a thermal average over PBEsol's bands (fitted to HSE06's) gives trigonal Cd2PrNaS4 [P-3m1] (carriers: electrons) an n-type conductivity effective mass from HSE06 bands of 0.235 mₑ.
a thermal average over PBEsol's bands (fitted to HSE06's) predicts that orthorhombic MgSb [Pbca] (carriers: electrons) has an n-type conductivity effective mass from HSE06 bands of 0.346 mₑ.
a thermal average over PBEsol's bands (fitted to HSE06's, with spin-orbit coupling) gives rhombohedral RhKTe2 [R-3m] (carriers: electrons) an n-type conductivity effective mass from HSE06 bands of 0.276 mₑ.
a thermal average over PBEsol's bands (fitted to HSE06's, with spin-orbit coupling) gives MgHgSi2P4 [I-4] (carriers: both) an n-type conductivity effective mass from HSE06 bands of 0.410 mₑ and a HSE06 hole conductivity mass m*_cond of 0.822 mₑ.
a thermal average over PBEsol's bands (fitted to HSE06's, with spin-orbit coupling) predicts that monoclinic AlCuTeSe [Cc] (carriers: electrons) has an n-type conductivity effective mass from HSE06 bands of 0.161 mₑ.
a thermal average over PBEsol's bands (fitted to HSE06's, with spin-orbit coupling) predicts that tetragonal ordered Ga0.5Al0.5Sb [I-42d] (carriers: electrons) has an n-type conductivity effective mass from HSE06 bands of 0.193 mₑ.
a thermal average over PBEsol's bands (fitted to HSE06's) predicts that HgZn2BeSe4 [I-42m] (carriers: electrons) has an n-type conductivity effective mass from HSE06 bands of 0.163 mₑ.
a thermal average over PBEsol's bands (fitted to HSE06's, with spin-orbit coupling) predicts that orthorhombic ruthenium ditelluride (carriers: electrons) has an n-type conductivity effective mass from HSE06 bands of 0.918 mₑ.
a thermal average over PBEsol's bands (fitted to HSE06's) gives monoclinic InGaO3 [C2/m] an n-type conductivity effective mass from HSE06 bands of 0.262 mₑ.
a thermal average over PBEsol's bands (fitted to HSE06's) gives rhombohedral indium(II) sulfide [R3m] (carriers: electrons) an n-type conductivity effective mass from HSE06 bands of 0.192 mₑ.
a thermal average over PBEsol's bands (fitted to HSE06's) gives trigonal AlGaIn2Se4 [P3m1] (carriers: electrons) an n-type conductivity effective mass from HSE06 bands of 0.180 mₑ.
a thermal average over PBEsol's bands (fitted to HSE06's) gives FeOCl-type zirconium nitride iodide (carriers: electrons) an n-type conductivity effective mass from HSE06 bands of 0.447 mₑ.
a thermal average over PBEsol's bands (fitted to HSE06's) predicts that hexagonal ordered In0.25Ga0.75N [P63mc] has an n-type conductivity effective mass from HSE06 bands of 0.179 mₑ.
a thermal average over PBEsol's bands (fitted to HSE06's) predicts that GaO [Pbca] (carriers: electrons) has an n-type conductivity effective mass from HSE06 bands of 0.280 mₑ.
a thermal average over PBEsol's bands (fitted to HSE06's) predicts that chalcopyrite copper aluminium disulphide [I-42d] (carriers: electrons) has an n-type conductivity effective mass from HSE06 bands of 0.364 mₑ.
a thermal average over PBEsol's bands (fitted to HSE06's) predicts that tetragonal Ga2ZnGeAs4 [I-42m] (carriers: electrons) has an n-type conductivity effective mass from HSE06 bands of 0.067 mₑ.